Calculated properties

Calculations on the (010) surface of MoGa2 in Cmcm with the study of adsorption in HSE06+D4 (starting from r2SCAN's structures) yield a H adsorption energy (HSE06+D4) of -0.35 eV, a S adsorption energy (HSE06+D4) of -1.50 eV and a HSE06+D4 adsorption energy difference (H minus S) of 1.15 eV. With the study of adsorption in HSE06+D4 (starting from r2SCAN's structures), we obtain for the (110) facet of La2Rh4Bi3 in Cmce a H adsorption energy (HSE06+D4) of -0.82 eV, an E_ads of CO (HSE06+D4) of -2.40 eV and a HSE06+D4 adsorption energy difference ΔE_H* − ΔE_CO* of 1.58 eV. With the study of adsorption in HSE06+D4 (starting from r2SCAN's structures), we obtain for the (010) facet of Ag2HgSiSeS3 in Cm (remark: at this coverage) a H adsorption energy (HSE06+D4) of 0.29 eV. With the study of adsorption in HSE06+D4 (starting from r2SCAN's structures), we obtain for the (10-14) surface of ThHfN2 in R-3m a H adsorption energy (HSE06+D4) of -0.79 eV, a S adsorption energy (HSE06+D4) of -2.45 eV and a HSE06+D4 adsorption energy difference (H minus S) of 1.66 eV. Calculations on the (0001) facet of InSiS3 in P-31m with the study of adsorption in HSE06+D4 (starting from r2SCAN's structures) yield a H adsorption energy (HSE06+D4) of 1.33 eV. Calculations on the (102) facet of RbZn4As3 in P4/mmm with the study of adsorption in HSE06+D4 (starting from r2SCAN's structures) (remark: at this coverage) yield a H adsorption energy (HSE06+D4) of 0.916 eV. Calculations on the (20-1) facet of Rb2Cu2ZrS4 in C2/m with the study of adsorption in HSE06+D4 (starting from r2SCAN+rVV10's structures) (remark: at this coverage) yield a H adsorption energy (HSE06+D4) of 1.11 eV. With the study of adsorption in HSE06+D4 (starting from r2SCAN's structures), we obtain for the (111) facet of dicalcium stannate in Pbam a H adsorption energy (HSE06+D4) of -0.127 eV. With the study of adsorption in HSE06+D4 (starting from r2SCAN+rVV10's structures), we obtain for the (001) facet of AgCuSnTe3 in P2_1/m a H adsorption energy (HSE06+D4) of -0.09 eV, an E_ads of CO (HSE06+D4) of -0.18 eV and a HSE06+D4 adsorption energy difference ΔE_H* − ΔE_CO* of 0.10 eV. With the study of adsorption in HSE06+D4 (starting from r2SCAN+rVV10's structures), we obtain for the (101) facet of AgCuGeTe3 in P2_1/m a H adsorption energy (HSE06+D4) of 0.17 eV, an E_ads of CO (HSE06+D4) of -0.25 eV and a HSE06+D4 adsorption energy difference ΔE_H* − ΔE_CO* of 0.42 eV. Calculations on the (110) facet of Ba4Bi2O in I4mm with the study of adsorption in HSE06+D4 (starting from r2SCAN+rVV10's structures) (remark: at this coverage) yield a H adsorption energy (HSE06+D4) of 0.41 eV. With the study of adsorption in HSE06+D4 (starting from r2SCAN's structures), we obtain for the (110) facet of chalcopyrite lithium aluminum ditelluride a H adsorption energy (HSE06+D4) of 0.72 eV. With the study of adsorption in HSE06+D4 (starting from r2SCAN's structures), we obtain for the (131) facet of ZrTi5N6 in C2/m a H adsorption energy (HSE06+D4) of -0.19 eV, a Cl adsorption energy (HSE06+D4) of -2.39 eV and a HSE06+D4 adsorption energy difference (H minus Cl) of 2.20 eV. With the study of adsorption in HSE06+D4 (starting from r2SCAN's structures), we obtain for the (100) facet of naquite (iron monosilicide) (remark: on one of two sides that nearly tie) a H adsorption energy (HSE06+D4) of -0.50 eV. Calculations on the (101) facet of Cs2SnTe4 in Pnma with the study of adsorption in HSE06+D4 (starting from r2SCAN+rVV10's structures) (remark: at this coverage) yield a H adsorption energy (HSE06+D4) of 0.70 eV. Calculations on the (211) facet of A15 Nb3Sb with the study of adsorption in HSE06+D4 (starting from r2SCAN's structures) yield a H adsorption energy (HSE06+D4) of -1.35 eV, a S adsorption energy (HSE06+D4) of -4.10 eV and a HSE06+D4 adsorption energy difference (H minus S) of 2.75 eV.